First-principles data

Within LAK ΔSCF on r2SCAN geometries, an In atom (with a share of the trapped electrons; neighbours O at 2.06, 2.15 and 2.15 Å; nearest metal Ga at 2.57 Å; 1.32 Å from the defect) at an O vacancy (charge 0; the missing O was bonded to 1 In and 2 Ga; nearest metals In at 1.3 Å, Ga at 1.6 Å, In at 3.5 Å, Ga at 3.5 Å and Ga at 3.5 Å) in amorphous oxide of In and Ga in the atomic ratio 1:1 (remark: not checked against measurements; a learned potential made the glass; includes a lasting rearrangement of the glass) is found to have an EB(In 3d) − ⟨EB(In 3d, defect-free film)⟩ of -0.09 eV.

F adatom on F-precovered (16.9 per nm²), Si-terminated tetragonal WSi2(112) (cell cross-section 1.24 nm^2) was studied in rev-vdW-DF2 (remark: this method missed its lab check on clean surfaces; the surface itself rearranges; the layer rearranges into a lower form than its reference; the layer has a lower arrangement that the search missed; may include a further rebuilding of the surface), where its ΔE_ads (negative for stable adsorption) equals -4.53 eV and its coverage-induced change in adsorption energy from the clean surface (positive if weaker) equals 1.13 eV.

Within PBEsol ΔSCF on r2SCAN+rVV10 geometries, an F atom (bonded to Ge of the surface; F-surface Ge 1.76 Å) of reacted SF4 (split into F2S (on Ge) and 2 × F (on Ge)) on unpassivated germanium (100) in the p(2×2) tilted-dimer structure (at a coverage of 0.78/nm²) (remark: not checked against measurements; other products may be lower) is found to have a ΔBE F 1s vs. gaseous SF4 reference averaged over 4 F atoms bonded to S of -5.05 eV.

Bi on Al's site in RhAl (Pm-3m) was studied in r²SCAN, where its partial charge on bismuth from Bader analysis equals 0.44 e, its local magnetic moment on Bi equals 0 Bohr magnetons, its V_rel equals 13.3 Å^3, its closest Bi-Rh contact equals 2.66 angstrom and its closest Bi-Al contact equals 3.06 angstrom.

Within HSE06, a gold dopant on a silicon site in 3C-silicon carbide (F-43m) (3C polytype, charge -1, spin 1, about C3v symmetry, nucleus: Si with 4 C at 1.85 to 1.90 Å, 3.09 Å from the atom with the most spin, mean of 6 alike) (remark: the ground state is unsure; the isotropic part lacks core polarization) is found to have a ²⁹Si isotropic hyperfine coupling constant of 5.91 MHz and a ²⁹Si anisotropic HFCC A_aniso (A∥ = A_iso + 2A_aniso) of -0.30 MHz.

Al(dmap)Cl2 adsorbed on Al/Cu-terminated θ-CuAl2(101) (dmap: 1-dimethylamino-2-propoxide) was studied in rev-vdW-DF2, where its ΔZPE_ads equals 0.01 eV, its Bader charge on the adsorbate (net) equals -0.47 e, its ΔΦ_ads at an area of 1.88 nm² per adsorbate equals -0.79 eV and its wavenumber of the stiffest harmonic adsorbate mode equals 3071 1/cm.

A surface N atom (bonded to 3 Ga, and to Hf of the adsorbate; 0.1 Å below the adsorbate-free surface's top heavy atom; one of 2 alike) beside intact adsorbed HfCl4 on pristine GaN (10-10) facet (at a coverage of 1.01/nm²) was studied in PBEsol ΔSCF on r2SCAN+rVV10 geometries (remark: its lab check passed, but had no case like this), where its N 1s BE (vs. E_vac of the adsorbate-free surface, one-point calibration to experiment) equals 402.04 eV and its ΔBE(N 1s) vs. the substrate peak equals -0.04 eV.

gas-phase ligand exchange between TiH3F and AlH3 to form TiH4 and AlH2F was studied in ωB97X-D3(BJ), where its length of the newly formed Ti–H bond in the first product equals 1.69 angstrom, its MBO(Ti–H) for the new bond in the first product equals 0.97, its Hirshfeld charge q(Ti) in the first product equals 0.57 e, its distance between the newly bonded Al and F atoms in the second product equals 1.66 angstrom, its Mayer bond order of the new Al-F bond in the second product equals 1.08 and its Al Hirshfeld charge (product 2) equals 0.61 e.

The band of the symmetric Si-H stretch of SiH3 bonded to Si (one mode per cell) at the reacting site after the step SiH4(g) → SiH3* + H* (at the two atoms of one dimer (bare Si and bare Si)) on (2×1) reconstruction of clean Si(001) (supercell cross-section 2.4 nm²) was studied in GGA-PBEsol (remark: not checked against measurements; the product may have lower forms), where its IR intensity per cell from the dynamic dipole normal to the surface equals 15 km/mol.

Within r2SCAN+rVV10//rev-vdW-DF2, the reaction Ir(CH2CHCHCH2)(Cp)* → Ir(CH2CHCHCH2)* + (Cp)* on Ir(211) precovered with 5.5 H per nm² (cell cross-section 1.82 nm^2) (remark: the same calculation in rev-vdW-DF2 missed its lab check on clean surfaces' barriers; the barrier may be far too high, as the path may not begin at the reactant's lowest pose; the clean surface was searched harder than the layer; DFT didn't follow the whole path; the clean surface's value is doubtful; it binds differently on the clean surface) is found to have a change in apparent activation energy relative to the clean surface, both measured from the gas phase of 2.77 eV.

the gas-phase dissociative ionization e⁻ + ScH(iPr)2 → ScH(iPr) + iPr⁺ + 2 e⁻ was studied in r2SCAN-D4//ωB97X-D3(BJ) (remark: not checked against measurements), where its reaction threshold energy from thermochemistry at 0 K equals 9.97 eV.

A Zn atom (neighbours O at 1.98, 1.98 and 2.00 Å; H at 1.69 Å; nearest metal Zn at 2.92 Å; 1.69 Å from the defect) at an O vacancy holding two H (charge +2; as one H on metal and a hydroxyl; the missing O was bonded to 2 In and 2 Zn; nearest metals Zn at 1.9 Å, Zn at 1.9 Å, In at 2.6 Å, In at 2.9 Å and Zn at 3.3 Å) in amorphous oxide of In and Zn in the atomic ratio 1:5 was studied in r2SCAN ΔSCF (remark: not checked against measurements; a learned potential made the glass; without the cell's charged background, about 0.2 eV higher per unit of positive charge), where its EB(Zn 2p) − ⟨EB(Zn 2p, defect-free film)⟩ equals 0.14 eV.